Compound & Symmetry & Theory & Reflectivity for light of wavelength 450 nm [%] & Reflectivity for light of wavelength 550 nm [%] & Reflectivity for light of wavelength 633 nm [%] & Reflectivity for light of wavelength 650 nm [%] \\
\hline
BiBaSb & Cmcm & r2SCAN+rVV10 & 39 & 39 & 49 & 50 \\